According to HSE06-D3(BJ)//r2SCAN+rVV10, the reaction Si-H* + SiMe3(NMe2) → Si-NMe2* + SiHMe3 (SiMe3(NMe2) = (dimethylamino)trimethylsilane) on Si(100)-(2×1) with two H per dimer, one on each dimer atom (1.18 nm² cell) (remark: r2SCAN+rVV10 missed its lab check on barriers) has an activation barrier relative to the adsorbed state of 1.32 eV and a transition-state energy relative to the separated reactants of 0.77 eV. At the HSE06-D3(BJ)//r2SCAN+rVV10 level, the reaction O-SiMe2(NMe2)* + NH2 → O-SiMe(NMe2)(CH2)* + NH3 (hydrogen abstraction by a radical; following O-H* + SiMe2(NMe2)2 → O-SiMe2(NMe2)* + HNMe2; the grafted Si is bonded to one O of the surface) on α-cristobalite SiO2(101) with 4.9 single silanols per nm² (1.63 nm² cell) (remark: not checked against measurements; depends on whether the radical takes a hydrogen bond) shows an E_a from the adsorbed state of 0.44 eV, a transition-state energy relative to the separated reactants of 0.22 eV and a reverse barrier from the adsorbed products of 0.64 eV. At the r2SCAN+rVV10 level, the reaction O-H* + Ru(EtCp)2 → O-Ru(EtCp)* + EtCpH (Ru(EtCp)2 = bis(ethylcyclopentadienyl)ruthenium) at a full inhibitor layer of acetic acid (bound by AcOH + OH* → C2H3O2* + H2O; 5.4 per nm²) on amorphous Al2O3 with 7.2 OH per nm² (1.11 nm² cell) (remark: not checked against measurements; crowded by its periodic images; from a constrained structure, not a true saddle; one patch of a glass that a learned potential made; the reference layer relaxed to a lower form; the slab has a lower form) shows an activation barrier relative to the adsorbed state of 6.27 eV. At the r2SCAN+rVV10 level, the reaction GeH3* → GeH2* + H* (decomposition of an adsorbed fragment; the group's H moves to a surface Ge atom that is three or more bonds from its site, and its Ge atom bonds to a surface Ge atom that is two bonds from its site) at the two atoms of one dimer (Ge-GeH3 and Ge-H) on otherwise clean 1 ML Ge/Si(001)-(2×1) (2.36 nm² cell) (remark: this method missed its lab check on barriers; a state with two lone dangling bonds may have a lower, spin-polarized form) shows a forward activation energy of 1.17 eV and a reverse reaction barrier of 1.26 eV. According to HSE06-D3(BJ)//r2SCAN+rVV10 with a CCSD(T) cluster correction, the etch step (*N)2(*NH)SiH + H2O(g) → (*N)2SiH(OH)···*NH2 (H2O adding across the Si-N back bond (to *NH)) on β-phase Si3N4 (0001) surface functionalized with NH2 at 6.0 groups/nm² and NH at 6.0 groups/nm² (1.50 nm² cell) (remark: r2SCAN+rVV10 missed its lab check on barriers) has an E_a (from the adsorbed state) of 1.77 eV, a transition-state energy relative to the separated reactants of 1.36 eV and an activation energy of the reverse reaction of 0.83 eV.